DFT results

| formula | space group | case | method | remark | frequency below which phonons carry 50% of the heat [THz] | MFP below which phonons contribute 50% of the lattice thermal conductivity [nm] |
|---|---|---|---|---|---|---|
| 4H-SiC | P63mc, no. 186 | chromium-for-carbon substitution, 4H, k-site C, charge 0, 2 unpaired electrons, off-centre Cr in a vacancy–interstitial-like arrangement, 1E20 cm^-3, 300 K, relaxation-time approx. | r2SCAN + T-matrix and Boltzmann transport | this method missed its lab check; leaves out scattering by the defect's spin or reorientation | 2.4 | 2200 |